CuNi2PdSc4 in R-3m, No. 166 by AM05 → density of states N(E) averaged over approximately E_F ± 0.4 eV 0.736 states/eV per atom
BaAuGe2 in Cmcm by PBEsol → softest optical mode frequency at q = 0 (negative if unstable) 50.89 cm^-1
TaTi3C in C2/m, No. 12, B_C, 1/6 substitution by PBEsol → ΔE_sub 1.3 eV
MgMoF6 in C2/m, S substituting for F (site 1 of 2), 1 in 24 by r²SCAN+rVV10 → ΔE_sub 4.2 eV